Simulation summary

GGA-PBEsol predicts that CaF2-type NiSi2 (-0.75% uniaxial strain along [001]) has a computed electronic band gap of 0.0 eV. GGA-PBEsol gives ScPt2In (Fm-3m) a computed electronic band gap of 0.0 eV. HSE06@PBE predicts that TlInS2-II has a computed electronic band gap of 1.0 eV. In experiments on TlInS2 (C2/c), the band gap is 2.2 eV (indirect). r²SCAN predicts that TiSiC2 (P-4m2) (-3% biaxial strain in the (110) plane) has a computed electronic band gap of 0.5 eV. WC predicts that wurtzite AlN (P63mc) (at 20 GPa) has a computed electronic band gap of 4.9 eV. When AlN (adamantine, P63mc) at ambient pressure is measured, the band gap is 6.2 eV (300 K). HSE06@PBE gives chalcopyrite LiInTe2 a computed electronic band gap of 2.2 eV. Experiment gives it a band gap of 1.46 eV (chalcopyrite). GW (G0W0@PBE) gives CdZnS2 (P-4m2) (at 2 GPa) a computed electronic band gap of 2.5 eV. revPBE predicts that NbIr3 (Pm-3m) has a computed electronic band gap of 0.0 eV. r2SCAN+D3(BJ) predicts that B1 KBr (at 6 GPa) has a computed electronic band gap of 5.9 eV. In experiments on KBr (rock salt, Fm-3m) at ambient pressure, the band gap is 7.4 eV (mostly low-temperature values). HSE06@PBE gives Ga2AlP2Sb (Cm) (on the lattice of Ga2AlP2As) a computed electronic band gap of 1.3 eV. PBE+D3(BJ) gives InGaO3 II a computed electronic band gap of 1.3 eV. In the lab, InGaO3 (β-Ga2O3 type, C2/m) shows a band gap of 3.3 eV (approximate). GLLB-SC predicts that cooperite (PtS) (+3% uniaxial strain along [001], other dimensions held) has a computed electronic band gap of 0.8 eV. As measured, unstrained PtS (tetragonal, B17, P42/mmc) has an optical gap of 0.8 eV (polycrystal). HSE06@PBE gives NaNCO (R3m) a computed electronic band gap of 5.9 eV. B3LYP gives Sn2GeSi (P-4m2) a computed electronic band gap of 1.0 eV. r²SCAN predicts that Ti2ZrC3 (I4/mmm) has a computed electronic band gap of 0.0 eV. SCAN predicts that Pb2MgS2Se (P-3m1) (on the lattice of Pb2CdS2Se) has a computed electronic band gap of 0.7 eV.